- Mn3Cr2Si3O12 garnet: r²SCAN+U Mn-projected mean phonon frequency 163 cm^-1, Cr-projected mean phonon frequency 336 cm^-1, Si-projected mean phonon frequency 576 cm^-1, O-projected mean phonon frequency 497 cm^-1
- Ca2BiInO6 [P21/c]: r2SCAN Ca-projected mean phonon frequency 209 cm^-1, Bi-projected mean phonon frequency 162 cm^-1, In-projected mean phonon frequency 175 cm^-1, O-projected mean phonon frequency 384 cm^-1
- hexagonal ordered Ga0.5Al0.5Te [P-6m2, No. 187]: r²SCAN+rVV10 Ga-projected mean phonon frequency 162 cm^-1, Al-projected mean phonon frequency 271 cm^-1, Te-projected mean phonon frequency 103 cm^-1
- V3Zn2N [P4132]: r2SCAN average phonon frequency 290 cm^-1, Debye temperature from the first moment of the phonon density of states 556 K, maximum phonon gap width Δω_max 233 cm^-1, phonon zero-point energy EZP 53.9 meV/atom, cv at 298 K 0.421 J/(g K)
- orthorhombic ScCoGe [Pnma, No. 62]: r2SCAN Sc-projected mean phonon frequency 209 cm^-1, Co-projected mean phonon frequency 194 cm^-1, Ge-projected mean phonon frequency 191 cm^-1
- tetragonal V3As2O9 [P4bm, No. 100]: r²SCAN+U+rVV10 V-projected mean phonon frequency 346 cm^-1, As-projected mean phonon frequency 231 cm^-1, O-projected mean phonon frequency 457 cm^-1
- A-site-ordered perovskite SmCu3Fe4O12: r²SCAN+U Sm-projected mean phonon frequency 116 cm^-1, Cu-projected mean phonon frequency 270 cm^-1, Fe-projected mean phonon frequency 251 cm^-1, O-projected mean phonon frequency 444 cm^-1
- BeZnSi2P4 [I-4]: r2SCAN Be-projected mean phonon frequency 481 cm^-1, Zn-projected mean phonon frequency 165 cm^-1, Si-projected mean phonon frequency 363 cm^-1, P-projected mean phonon frequency 322 cm^-1
- monoclinic KYP4O12 (potassium yttrium polyphosphate) [C2/c, No. 15]: r2SCAN K-projected mean phonon frequency 102 cm^-1, Y-projected mean phonon frequency 183 cm^-1, P-projected mean phonon frequency 642 cm^-1, O-projected mean phonon frequency 528 cm^-1
- orthorhombic SrDy2O4 [Pnma, No. 62]: r2SCAN Sr-projected mean phonon frequency 140 cm^-1, Dy-projected mean phonon frequency 144 cm^-1, O-projected mean phonon frequency 377 cm^-1
- CaFeOSe [Pnma]: r2SCAN Ca-projected mean phonon frequency 189 cm^-1, Fe-projected mean phonon frequency 183 cm^-1, O-projected mean phonon frequency 410 cm^-1, Se-projected mean phonon frequency 133 cm^-1
- chalcopyrite LISe: r²SCAN+rVV10 Li-projected mean phonon frequency 331 cm^-1, In-projected mean phonon frequency 126 cm^-1, Se-projected mean phonon frequency 137 cm^-1
- rhombohedral Ba7Rh(BO3)6 [R-3, No. 148]: r2SCAN Ba-projected mean phonon frequency 100 cm^-1, Rh-projected mean phonon frequency 248 cm^-1, B-projected mean phonon frequency 869 cm^-1, O-projected mean phonon frequency 449 cm^-1
- Cs3InO3 [P21/c]: r²SCAN+rVV10 Cs-projected mean phonon frequency 70 cm^-1, In-projected mean phonon frequency 159 cm^-1, O-projected mean phonon frequency 304 cm^-1
- monoclinic Cu2Al2Te3Se [C2, No. 5]: r²SCAN+rVV10 Cu-projected mean phonon frequency 123 cm^-1, Al-projected mean phonon frequency 289 cm^-1, Te-projected mean phonon frequency 119 cm^-1, Se-projected mean phonon frequency 155 cm^-1
- tetragonal ScGeTaO6 [P4_2nm, No. 102]: r2SCAN Sc-projected mean phonon frequency 283 cm^-1, Ge-projected mean phonon frequency 267 cm^-1, Ta-projected mean phonon frequency 176 cm^-1, O-projected mean phonon frequency 470 cm^-1